Q: What does LAK on r2SCAN geometries give for an In atom (neighbours O at 2.09, 2.11 and 2.27 Å; nearest metal In at 3.20 Å; 2.19 Å from the defect) with the most spin in its sphere at an O vacancy (charge +1; the missing O was bonded to 3 In and 1 Zn; nearest metals In at 2.2 Å, In at 2.2 Å, Zn at 2.7 Å, In at 2.8 Å and Zn at 3.7 Å) in amorphous In-Ga-Zn oxide (In:Ga:Zn = 10:1:1) (remark: not checked against measurements; a learned potential made the glass; the isotropic part lacks core polarization; this form is never the stable one in HSE06)?
A: The Fermi contact term for ¹¹⁵In is 4710 MHz, the principal hyperfine parameter A_ii of ¹¹⁵In (smallest in magnitude) is 4617 MHz, the intermediate-magnitude principal value of the ¹¹⁵In hyperfine tensor is 4617 MHz and the strongest principal hyperfine coupling to the indium-115 nucleus is 4895 MHz.

Q: What does RPBE//rev-vdW-DF2 give for the reaction TaBr5* + AlH3* → AlH3Br* + TaBr4* on Al-terminated Al3Ta(110)?
A: The E_a relative to separately adsorbed reactants is 1.11 eV.